DFT results

With r²SCAN+rVV10//rev-vdW-DF2, we obtain for the conversion of adsorbed SiH₄ and adsorbed iodine into adsorbed SiH₃ and adsorbed HI on Mo(111) (remark: not checked against measurements) a reaction energy at infinite separation of the adsorbed species of 0.60 eV.
Calculations on the reaction of adsorbed cyclo[C(CHCH₂)CHCHCHCH] with adsorbed O to adsorbed cyclo[C(CHCH)CHCHCHCH] and OH on Ru(0001) with optB88-vdW//rev-vdW-DF2 (remark: not checked against measurements) yield a reaction energy at infinite separation of the adsorbed species of 0.60 eV.
Calculations on the reaction O-H* + Ru(tmm)(CO)3 → O-Ru(CO)3(tmm·H)* (Ru(tmm)(CO)3 = tricarbonyl(trimethylenemethane)ruthenium) at a full inhibitor layer of trimethoxy(phenyl)silane (bound by SiPh(OMe)3 + H* → SiC8H11O2* + CH4O; 2.1 per nm²), less one molecule per cell, on amorphous SiO2 with 4.1 OH per nm² (1.45 nm² cell) with ωB97M-V//r²SCAN+rVV10 (remark: not checked against measurements; one patch of a glass that a learned potential made; the reference layer relaxed to a lower form; the slab has a lower form) yield a reaction energy to the adsorbed products, relative to the separated reactants of -0.78 eV.
With rev-vdW-DF2, we obtain for NH₃* dissociation to NH₂* + H* on CH₂CHCH₂/Rh(111) with 2.0 CH₂CHCH₂ species/nm² (periodic surface cell of 1.01 square nanometres) (remark: not checked against measurements) a reaction energy at infinite separation of the adsorbed species of 0.00 eV.